Se4 Si1 Sr2 (space group P2$_1$, #4)
functional: the learned potential PET-MAD, at its own relaxed structure and not DFT's
V$_0$ (MLIP-relaxed structure): 28.19 Å^3/atom
E$_f$ (MLIP energies, MLIP-relaxed geometries): -1.627 eV/atom
machine-learned force field energy above the hull of competing phases at MLFF-optimised geometries: -28 meV per atom

C2 Cs9 I7 N2 (space group P2/m, #10)
functional: r2SCAN
magnetic moment per atom: 0.00 μ_B/atom

VTc2O6 (space group P42/mnm)
functional: r²SCAN+U
remark: the magnetic order is undecided
maximum on-site magnetic moment: 1.52 μ_B
saturation magnetisation μ_0M_s: 0.00 T
energetic preference for ferromagnetism over the lowest-lying alternative ordering: -56 meV per magnetic atom

L12 Ni$_3$Si
functional: r2SCAN
magnetic moment per atom: 0.00 μ_B/atom

Au4 Mo1 Te4 (space group P$\bar{1}$, #2)
functional: r²SCAN+rVV10
magnetic moment per atom: 0.00 μ_B/atom

La5 O1 Si3 (space group P6$_3$/mcm, #193)
functional: r2SCAN
ΔH$_f$: -1.25 eV/atom

Na1 O6 Tm1 W1 Zn1 (space group P2$_1$, #4)
functional: r²SCANh
ρ$_{calc}$: 7.95 g/cm3

Al4 Pt2 V1 (space group R$\bar{3}$m, #166)
functional: r2SCAN
ΔH$_f$: -0.92 eV/atom

Ca2 Fe1 Mn1 O12 Y2 Zr2 (space group Cc, #9), (20$\bar{1}$) face
functional: r2SCAN
surface formation energy: 1.26 J m⁻²

Lu2 Ni1 O4 (space group Pnma, #62)
functional: r²SCAN+U
remark: the magnetic order is undecided
maximum on-site magnetic moment: 1.69 μ_B
saturation magnetisation μ_0M_s: 0.29 T
energetic preference for ferromagnetism over the lowest-lying alternative ordering: 0.0 meV per magnetic atom

O7 Si2 V2 (space group P$\bar{1}$, #2)
functional: r²SCAN+U
mean atomic volume: 10.8 Å^3/atom

Fe7Co3Al10 (space group P2/m)
functional: r2SCAN
ρ$_{calc}$: 5.70 g/cm3
formation energy with respect to competing phases: 35 meV per atom